Calculated properties

Within GGA-PBEsol, the NPtV3(100) surface in C2/m (17.6 Å thick layer) is found to have an electron work function of 4.91 eV.
The (10-11) surface of Pt3Pd2Zn4 in P-3m1 (10.1 Å film) was studied in HISS, where its electron work function equals 4.42 eV.
Within r2SCAN meta-GGA, substitutional Pd on the Al site (PdAl) in AlCo2Ta in Fm-3m (1 of 8 replaced) is found to have a density of states within about 0.4 eV of the Fermi energy of 0.398 states/eV per atom, a spin polarization around the Fermi energy of 42.37 %, a net spin magnetisation per cell of 13.14 Bohr magnetons and a highest spin moment of any atom of 1.081 Bohr magnetons.
Within HSE12s, the Ga5La4Y(101) surface in P4/mmm (10.8 Å thick layer) is found to have a density of states within about 0.2 eV of the Fermi energy of 0.651 states/eV per atom.
A thin film exposing the (010) face of GeIn5 (about 8 Å thick, with aluminum in place of the outermost indium) was studied in GGA-PBEsol, where its electron work function equals 4.19 eV.
AlInPSb in P2221 was studied in GW (G₀W₀@r2SCAN) (remark: doubtful: differences from other cells or methods may come from unequal k-meshes, smearings or other settings), where its computed largest gap near E_F equals 0.847 eV and its computed occupied-unoccupied gap equals 0.847 eV.
Within DD-RSH-CAM, a neutral Se vacancy (site 2 of 3) in WMo2S3Se3 in P3m1 (36-atom cell) is found to have a computed largest gap near E_F of 0.775 eV and a computed occupied-unoccupied gap of 0.775 eV.
Within r2SCAN meta-GGA, a neutral Sn vacancy (VSn) in Cd3SnTe4 in I-42m (32 atoms per supercell, pure elements as reference) (remark: doubtful) is found to have an E_form of 0.05 eV.